Calculated properties

PBEsol on HSE06 geometries run on beta-gallia [C2/m], Ti–H defect pair (Ti(Ga)–H(i)), charge +1, spin 1/2, on the Ga site with 6 O at a mean 2.00 Å, about C1 symmetry, nucleus: Ga with 4 O at 1.83 to 1.88 Å, 3.46 Å from the atom with the most spin finished: quadrupole coupling eQVzz/h of ⁶⁹Ga = 17.5 MHz, net spin on the atom (in its Voronoi cell) = 0.001 electrons